Calculated properties

When AgMg2GaS4 (Pmn21, No. 31) is calculated with DFT-HSE06, the volume is 22 Å3/atom.